crystal & system & method & remark & result \\
\hline
CO$_2$ on N-terminated ε-TaN(10-11) & - & rev-vdW-DF2 & this method missed its lab check & energy of adsorption (negative = exothermic) -2.57 eV; energy of formation from H$_2$O(g), CH$_4$(g) and H$_2$(g) -0.59 eV \\
AlHMe2 adsorbed on bare anatase TiO2(101) & undissociated, 0.86 molecules/nm² & HSE06-D3//r2SCAN+rVV10 & not checked against measurements; counts from the monomer, though the vapour can be largely dimers & adsorption energy, defined as E(adsorbate/surface) − E(surface) − E(free adsorbate) -2.18 eV \\
PH$_3$ on 1 ML H-capped Si(110) (one H atop each top Si) & undissociated, 0.80 molecules/nm² & r2SCAN+rVV10 & not checked against measurements & adsorption energy, defined as E(adsorbate/surface) − E(surface) − E(free adsorbate) -0.14 eV \\
EtSH adsorbed on hydroxylated monoclinic HfO2(-111), with 2.3 terminal OH and 2.3 bridging OH per nm² & undissociated, 0.76 molecules/nm² & RPA@PBEsol//r2SCAN+rVV10 & not checked against measurements & adsorption energy, defined as E(adsorbate/surface) − E(surface) − E(free adsorbate) -0.92 eV \\
atomic O adsorbed on bare 4H-SiC(11-20) & adsorbate density 0.93 nm^-2 & HSE06-D3//r2SCAN+rVV10 & the same calculation in r2SCAN+rVV10 missed its lab check; a bond of the surface opens & adsorption energy, defined as E(adsorbate/surface) − E(surface) − E(free adsorbate) -5.12 eV; adsorption energy E$_{ads}$, with ½ E(O$_2$) as the adsorbate reference -2.41 eV \\
HCOOH on mixed F/NH-terminated β-Si$_3$N$_4$(0001), 6.0 F and 6.0 NH per nm² & undissociated, 0.67 molecules/nm² & ωB97M-V//r2SCAN+rVV10 & not checked against measurements & adsorption energy, defined as E(adsorbate/surface) − E(surface) − E(free adsorbate) -0.56 eV \\
HF adsorbed on Rh(111) precovered with 11.9 O per nm² & 1.01 nm² cell & rev-vdW-DF2 & this method missed its lab check on clean surfaces & energy of adsorption (negative = exothermic) -0.18 eV; adsorption energy difference from the bare surface (positive if weaker) 0.01 eV \\
MoO$_2$Cl$_2$ adsorbed on Mo(110) with an Si precoverage of 16.9 nm⁻² & lateral cell area: 1.12 nm² & r2SCAN+rVV10//rev-vdW-DF2 & the same calculation in rev-vdW-DF2 missed its lab check on clean surfaces; the surface itself rearranges; the layer rearranges into a higher form than its reference, and a lower one may exist; a ligand has nearly left the adsorbed molecule & energy of adsorption (negative = exothermic) -1.99 eV \\
RuO$_4$ on Ru(0001) & - & optB88-vdW//rev-vdW-DF2 & the same calculation in rev-vdW-DF2 missed its lab check; some starts fell apart, so it may be short-lived & energy of adsorption (negative = exothermic) -4.70 eV; formation energy referenced to solid Ru and gas-phase H$_2$O and H$_2$ 1.39 eV \\
atomic O adsorbed on dried amorphous SiO2, with strained, exposed Si and 1.4 free OH per nm² & adsorbate density 0.69 nm^-2 & RPBE-D3//r2SCAN+rVV10 & the same calculation in r2SCAN+rVV10 missed its lab check; one small patch, and a learned potential made the glass; the surface is metastable, as it has a lower form; a bond of the surface opens & adsorption energy, defined as E(adsorbate/surface) − E(surface) − E(free adsorbate) -2.43 eV; adsorption energy E$_{ads}$, with ½ E(O$_2$) as the adsorbate reference 0.47 eV \\
propene adsorbed on hydroxylated α-Al2O3(0001), with 15.3 bridging OH per nm² & undissociated, 0.73 molecules/nm² & ωB97M-V//r2SCAN+rVV10 & not checked against measurements & adsorption energy, defined as E(adsorbate/surface) − E(surface) − E(free adsorbate) -0.41 eV \\
C$_2$H$_2$ on Ir(111) with one fcc-hollow O per four surface Ir atoms in a (2×2) arrangement & undissociated, 0.98 molecules/nm² & vdW-DF2 & not checked against measurements; a bond of the surface opens & adsorption energy, defined as E(adsorbate/surface) − E(surface) − E(free adsorbate) -1.80 eV \\
Cu(dmap)2 adsorbed on Al-terminated θ-CuAl2(001) precovered with 15.9 Al per nm² & 1.83 nm² cell, dmap: 1-dimethylamino-2-propoxide & optB88-vdW//rev-vdW-DF2 & the same calculation in rev-vdW-DF2 missed its lab check on clean surfaces; an adsorbed state may be short-lived & energy of adsorption (negative = exothermic) -4.60 eV; adsorption energy difference from the bare surface (positive if weaker) 0.24 eV \\
adsorption structure of HfF$_4$ on bare, non-hydroxylated m-WO$_3$(001) & undissociated, 0.92 molecules/nm² & RPBE-D3//r2SCAN+rVV10 & not checked against measurements; partly dissociated, with a bond stretched by over 18% & adsorption energy, defined as E(adsorbate/surface) − E(surface) − E(free adsorbate) -0.05 eV \\
NH$_3$ adsorption complex on clean Nb(110) & undissociated, 0.81 molecules/nm² & RPBE & the same calculation in r2SCAN+rVV10 missed its lab check & adsorption energy, defined as E(adsorbate/surface) − E(surface) − E(free adsorbate) -0.61 eV \\
freestanding MoS$_2$ monolayer with adsorbed CH$_3$ & undissociated, 0.72 molecules/nm² & RPBE-D3//r2SCAN+rVV10 & not checked against measurements; the gap nearly closes, so it's sensitive to the cell and method & adsorption energy, defined as E(adsorbate/surface) − E(surface) − E(free adsorbate) -0.22 eV \\
HfCl4 adsorbed on bare diamond(100), with symmetric dimers (2×1) & coverage 0.99 per nm², intact & HSE06-D3//r2SCAN+rVV10 & the same calculation in r2SCAN+rVV10 missed its lab check & adsorption energy, defined as E(adsorbate/surface) − E(surface) − E(free adsorbate) -1.81 eV \\
CH$_2$CCH$_2$* on the Mo/N-terminated β-Mo$_2$N(001) surface & - & r2SCAN+rVV10//rev-vdW-DF2 & the same calculation in rev-vdW-DF2 missed its lab check & energy of adsorption (negative = exothermic) -3.25 eV; formation energy with CH$_4$(g) and H$_2$(g) as reference states 1.95 eV \\
MoO$_2$/MoSi$_2$(110) (tetragonal phase, Mo/Si-terminated) & - & optB88-vdW//rev-vdW-DF2 & the same calculation in rev-vdW-DF2 missed its lab check & energy of adsorption (negative = exothermic) -5.44 eV; formation energy referenced to solid Mo and gas-phase H$_2$O and H$_2$ -1.46 eV \\
HfCl4 adsorbed on zinc-blende ZnS(110), with one H2S for each top Zn, a third of them split into SH and H & coverage 0.82 per nm², intact & rev-vdW-DF2//r2SCAN+rVV10 & not checked against measurements; at best metastable, as a reacted form is lower in r2SCAN+rVV10 & adsorption energy, defined as E(adsorbate/surface) − E(surface) − E(free adsorbate) -0.82 eV \\
AlMe2Cl adsorbed on fluorinated hexagonal La2O3(0001), with 15.0 F per nm² & coverage 0.83 per nm², intact & r2SCAN+rVV10 & not checked against measurements; one of several forms of this termination; counts from the monomer, though the vapour can be largely dimers; the surface is metastable, as it has a lower form & adsorption energy, defined as E(adsorbate/surface) − E(surface) − E(free adsorbate) -1.76 eV \\
HfCl4 adsorbed on GaAs(110), with one OH on each top Ga and one H on each top As & coverage 0.74 per nm², intact & r2SCAN+rVV10 in VASP & not checked against measurements; the surface is metastable, as it has a lower form; at best metastable, as a reacted form is lower in r2SCAN+rVV10 & adsorption energy, defined as E(adsorbate/surface) − E(surface) − E(free adsorbate) -1.79 eV \\
SiH2(NHtBu)2 adsorbed on hydroxylated monoclinic ZrO2(-111), with 4.5 bridging OH per nm² & undissociated, 0.75 molecules/nm² & ωB97M-V//r2SCAN+rVV10 & not checked against measurements; a bond of the surface opens & adsorption energy, defined as E(adsorbate/surface) − E(surface) − E(free adsorbate) -1.99 eV \\
TiI4 on clean Ge(100)-p(2×2) with buckled dimers & molecularly adsorbed at 0.78 per nm² & r2SCAN+rVV10 & this method missed its lab check; the gap nearly closes, so it's sensitive to the cell and method & adsorption energy, defined as E(adsorbate/surface) − E(surface) − E(free adsorbate) -2.05 eV \\